Computed values

Crystal & Symmetry & System & Method & Result \\
\hline
CaAg$_5$Mg & I$\bar{4}$m2, #119 & - & PBEsol & electron-phonon resistivity at 300 K 7 μΩ-cm \\
V$_2$IrC & R3m, #160 & - & r²SCAN & lowest optical-branch frequency at the BZ center (negative for an imaginary mode) 119.9 cm^-1 \\
CaLa$_2$Zn$_3$ & P4/mmm, #123 & - & r²SCAN & atomic volume 26 Å3/atom \\
Fe$_5$NiGa$_2$ & I4/mmm, #139 & -3% biaxial strain in the (100) plane, other dimensions held & PBEsol & electronic DOS in a window of about ±0.2 eV centered on the Fermi energy 0.841 states/eV per atom; spin polarisation near the Fermi level -12.86 %; highest spin moment of any atom 2.219 Bohr magnetons; strain-induced change in total energy 32.32 meV per atom; average in-plane normal stress (+ tensile, − compressive) -15.71 GPa \\